First-principles data

crystal, system, method, remark, quadrupole coupling C_Q of ⁶⁷Zn [MHz]
non-crystalline In-Zn oxide of metal composition In:Zn = 1:5, "Zn atom (bonded to 4 O; 2.59 Å from the defect) at two interstitial H from a split H2 (charge 0; as one H on metal and a hydroxyl; the metals nearest to either H are Zn at 1.7 Å, Zn at 1.7 Å, Zn at 2.3 Å, Zn at 2.4 Å and Zn at 2.6 Å)", LAK on r2SCAN geometries, such values missed their lab check; a learned potential made the glass, 23.9